adsorbed cobalt cluster of 3 atoms on clean monoclinic HfO2(-111), lowest-energy isomer identified, without surface reaction by rev-vdW-DF2 (remark: the same calculation in r2SCAN+rVV10 missed its lab check; rests on an intact structure that is metastable against reacting with the surface) -> per-atom dissociation energy of the supported cluster into isolated adatoms 1.32 eV, energy required to detach a single atom from the cluster onto the bare surface as an isolated adatom 2.09 eV
Er-substituted m-phase Hf0.5Zr0.5O2 (P21/c) with an Er cation fraction of 18.8% and a compensating O-vacancy fraction of 4.69%, zero stress, one Hf13Zr13Er6O61 special quasirandom structure (SQS) by DFT (LDA) (remark: not checked against measurements; the polar phase is strongly distorted; a more distorted form of the stress-free polar phase is lower) -> ΔE vs. Pca2_1 -8.8 meV per formula unit
trimethylsilyl-passivated SiO2 (101) surface (α-cristobalite model) with 2.4 ≡Si-O-SiMe3 and 2.4 OH per nm², etch step (*O)Si(CH3)3 + HCl(g) → *OH + SiCl(CH3)3(g) (HCl breaking the last Si-O back bond), in-plane supercell area: 1.63 nm2 by r2SCAN+rVV10 -> ZPVE correction to the activation barrier from the adsorbed state 0.05 eV, ZPE(TS) − ZPE(separated reactants) 0.10 eV, ZPE correction to the adsorption energy before reaction 0.06 eV, change in zero-point energy from the separated reactants to the separated products 0.07 eV
NiSi(111) slab with one O atom substituted at the Ni site 0.5 Å below its Ni/Si-terminated surface, lattice parameters b < a < c, O moves off the lattice site on relaxation by BEEF-vdW on rescaled rev-vdW-DF2 geometries (remark: the same calculation in rev-vdW-DF2 missed its lab check on pure metals; reference state: a whole plane shifted sideways, so it may depend on the slab's size) -> solute segregation energy (zero at the corresponding site 4.0 Å deep, negative where this site is more stable) -1.95 eV
the aqueous cleavage of the Si-N bond of SiH-NH at a corner of the cage Si4(NH)6, whose other corners bear H (a cluster model of silicon nitride) by water (helped by H3PO4), 3 further explicit waters, etchant at 1 mol/L, associative path by LC-ωPBE-D3(BJ)/SMD//B3LYP-D4 (remark: this method missed its lab check; no saddle was found, so a constrained structure stands in for it) -> first transition-state free energy referenced to the reactants at infinite separation (silicon–oxygen bond formation, 25 °C) -1.5 kJ/mol
CaSi2 (calcium disilicide) in R-3m, off-center substitutional N at the Si site, 6c silicon site, first neighbor another silicon atom 2.43 Å away by LAK + defect scattering theory (remark: not checked against measurements; a host atom left its site as it relaxed) -> isotropic average of the dilute-limit defect resistivity per at.% 36.2 μΩ cm per at.%
H2* + F* → HF* + H* on the Si-terminated PtSi(011) surface (b < a < c) by r2SCAN+rVV10//rev-vdW-DF2 (remark: not checked against measurements) -> reaction energy at infinite separation of the adsorbed species 1.01 eV
interstitial F in amorphous In-Ga-Zn-O with an In:Ga:Zn atomic ratio of 1:3:6, site of a threefold-coordinated fluoride anion at charge -1, F–Zn distances of 2.06, 2.09 and 2.23 Å, Fermi energy at the conduction band edge, with respect to ½F2 by HSE06 (relaxed in HSE06) (remark: a learned potential made the glass; not checked against measurements; one site in one model) -> formation energy of the defect in the -1 charge state -3.64 eV